Calculated properties

* single Co adatom on the Cu_0.75Ta_0.25 top layer of Cu(100): r2SCAN+rVV10 (remark: this method missed its lab check on metal adatoms; probably depends on the cell's size; the added element's arrangement is assumed; one such structure, met by chance) adsorption energy vs. the gas-phase atom in the incorporated or restructured geometry -5.167 eV
* H2O* → OH* + H* on Mo(110) already carrying 2.9 × 10¹⁴ (CH3)3CN/cm², supercell area of 1.75 nm²: r2SCAN+rVV10//rev-vdW-DF2 (remark: the same calculation in rev-vdW-DF2 missed its lab check on clean surfaces' barriers) activation energy from the adsorbed reactant 0.32 eV, transition-state energy relative to the separately adsorbed products 2.10 eV
* Ge4Se3S in P-1, Co on Ge's site, an ordered alloy, on the 2i site with 1 S + 2 Se neighbours at a mean 2.53 Å: r2SCAN+rVV10 with HSE06 band edges (remark: such peaks were too low in GaN; this method missed its lab check on levels) PL band maximum ħω_max for radiative capture of a CBM electron in charge state 0 0.65 eV
* indium gallium oxide (amorphous, 1 In per 1 Ga), O atom (of those within 4 Å) whose 1s level changes most at an O vacancy (charge +2): HSE06 on r2SCAN geometries (remark: such values missed their lab check; a learned potential made the glass; some sites aren't minima in HSE06; some sites include a lasting rearrangement of the glass) average absolute quadrupolar coupling constant C_Q of O-17, 3 sites bonded to 3 In 5.08 MHz, site-averaged magnitude of C_Q for ¹⁷O coordinated to 3 In and 1 Ga (9 sites) 2.79 MHz, average absolute quadrupolar coupling constant C_Q of O-17, 3 sites bonded to 4 In 2.33 MHz, site-averaged magnitude of C_Q for ¹⁷O coordinated to 1 In and 2 Ga (9 sites) 4.72 MHz
* monoclinic HfO2, O vacancy complexed with Sr at the Hf position (VO–SrHf), ground-state configuration in each charge state: DFT-HSE06 (remark: the supercell may bias an open shell's anisotropy; not checked against measurements) lowest eigenvalue of the elastic dipole tensor in charge state -1, with the Fermi level at the VBM (positive for lattice expansion) 6.0 eV, middle eigenvalue of the elastic dipole tensor, charge state -1, E_F at the valence band maximum (positive for lattice expansion) 10.8 eV, P_1 in the -1 charge state for E_F = E_v (elastic dipole principal values ordered P_1 ≥ P_2 ≥ P_3, positive for dilatation of the crystal) 18.4 eV
* Si in Fd-3m, tungsten on the silicon site at the undissociated screw dislocation, Burgers vector 1/2⟨110⟩, line along ⟨110⟩, core structure: glide set, reconstructed with a double period, one defect per 15.4 Å of line: HSE06 on r2SCAN geometries (remark: the same calculation in r2SCAN missed its lab check) binding energy to the dislocation (positive = attractive) at a Fermi level 0.22 eV above the VBM 1.06 eV, binding energy to the dislocation (positive = attractive) at a Fermi level 0.95 eV above the VBM 1.10 eV
* borophosphosilicate glass (BPSG) with 3 B and 2 P atoms per 14 Si atoms (Si28B6P4O75 cell), reaction P-O + HBr → P-Br + H-O of one molecule with one P-O bond, transition-state structure at a typical bond of length 1.56 Å, where the P under attack has 4 O neighbors and the departing O has 1 P and 1 Si, at 143° to the bond: r2SCAN+rVV10 (remark: the glass is a bond-switching model) atoms-in-molecules (AIM) charge on the P undergoing attack 3.36 e, leaving O Bader charge -1.45 e, q_Bader(Br of the molecule) -0.46 e, transferred-H Bader charge 0.65 e
* 7.6×10²⁰ cm⁻³ Tl-doped SiC (polytype 3C, F-43m, Si-site dopant fraction 1.56%), neutral dopants in a periodic supercell, undoped r2SCAN lattice parameters, without SOC: LAK on r2SCAN geometries (remark: not checked against measurements; the valence band edge is ill-defined) ΔE on doping, lowest split VBM level (majority spin) -0.173 eV, spectral weight of the lowest level of the split valence band edge (majority spin) 56 %, energy of the second-lowest majority-spin VBM-derived level relative to the undoped VBM 0.236 eV, share of the valence-band-edge spectral weight in its second-lowest split component (majority spin) 41 %
* cubic Y2O3, N at the O position complexed with Al at the Y position (NO–AlY), C1 geometry, q = +2: DFT-r2SCAN length of the defect's N-O bond 1.413 Å, average distance between the defect Al atom and 3 neighboring O atoms 1.802 Å, total spin moment m_spin 1 μ_B
* polar o-phase (Pca21) Hf0.5Zr0.5O2 (001) layer between two grounded Si-terminated CoSi2 (001) contacts, 8 cation planes thick, ordered alloy, fluorite-type CoSi2 strained to fit the film, abrupt single-domain model, polarization counted from cubic fluorite, with 1/2 O removed and 1/2 F added for each outermost cation at its top interface, polarized toward the top interface, at the interface that the polarization points toward: r2SCAN+rVV10 (remark: not checked against measurements; the electrode is strained by up to 5.1%) distance between the film's outermost cation plane and the first electrode plane 2.34 Å, buckling of the first electrode layer 0.20 Å, total Bader charge in the interface-side half of the electrode slab -1.35 e/nm², average Bader charge of the film's outermost F atoms -0.80 e, average Bader charge of the film's outermost O atoms -1.50 e, z(outermost F) − z(outermost cations) in the film (z pointing outward) -0.21 Å
* indium zinc oxide (amorphous, 1 In per 2 Zn), O atom (bonded to 2 In and 2 Zn; 2.67 Å from the defect) at an O vacancy (charge 0; the missing O was bonded to 4 Zn; nearest metals Zn at 1.6 Å, Zn at 1.7 Å, Zn at 1.8 Å, Zn at 2.4 Å and Zn at 3.4 Å): HSE06 on r2SCAN geometries (remark: such values missed their lab check; a learned potential made the glass) oxygen-17 quadrupolar coupling C_Q -1.89 MHz
* amorphous InGaZnO_x (In/Ga/Zn molar ratio 1/1/4), O atom (bonded to 2 In and 2 Zn; 2.58 Å from the defect) at an O vacancy holding one H (charge +1; as H on metal; the missing O was bonded to 1 In and 2 Zn; nearest metals Zn at 1.7 Å, Zn at 1.7 Å, Zn at 2.8 Å, In at 3.0 Å and In at 3.3 Å): HSE06 on r2SCAN geometries (remark: such values missed their lab check; a learned potential made the glass; includes a lasting rearrangement of the glass) oxygen-17 quadrupolar coupling C_Q 2.23 MHz
* the reaction Mo(NH2)I4* + H* → Mo(NH2)I3* + HI* on Mo/N-terminated β-Mo2N(001): optB88-vdW//rev-vdW-DF2 (remark: this method puts whole depositions too far uphill; close to its periodic image, so may depend on the cell's size; the program warned about an electronic state) ΔE of reaction with adsorbates at infinite separation 1.10 eV
* SiO2-covered 4H-SiC(11-20), C atom (bonded to 1 C at 1.57 Å and 3 Si at 1.93 to 1.95 Å; 1.7 Å from the defect's centre; 3.9 Å into the 4H-SiC from the interface) at a Si vacancy (charge +1; spin moment 1 μB; 5.3 Å into the 4H-SiC from the interface) in a stack: PBEsol ΔSCF on HSE06 geometries (remark: atoms' shifts narrowly missed their lab check; one small model of the interface; the mean of any spin-split line; atoms move off their sites) defect-induced shift in the C 1s binding energy of the same atom 0.99 eV
* gaseous Zn(SiCl3)Cl, name: chloro(trichlorosilyl)zinc: G0W0@ωB97X-D3(BJ)//ωB97X-D3(BJ) (remark: not checked against measurements) BE of occupied level 8 (levels counted from the highest, degeneracies grouped) 14.8 eV, BE of occupied level 9 (levels counted from the highest, degeneracies grouped) 17.6 eV, BE of occupied level 10 (levels counted from the highest, degeneracies grouped) 18.4 eV, BE of occupied level 11 (levels counted from the highest, degeneracies grouped) 18.6 eV, BE of occupied level 12 (levels counted from the highest, degeneracies grouped) 24.7 eV, BE of occupied level 13 (levels counted from the highest, degeneracies grouped) 25.5 eV
* amorphous InGaZnO_x (In/Ga/Zn molar ratio 1/1/2), Zn atom (bonded to 4 O; 3.46 Å from the defect) at an O vacancy holding one H (charge +1; as H on metal; the missing O was bonded to 1 In, 1 Ga and 2 Zn; nearest metals Ga at 1.8 Å, Zn at 2.2 Å, In at 2.5 Å, Zn at 2.9 Å and Ga at 3.2 Å): LAK on r2SCAN geometries (remark: such values missed their lab check; a learned potential made the glass; the sign means little, as η is near 1) ⁶⁷Zn quadrupolar coupling constant C_Q 17.6 MHz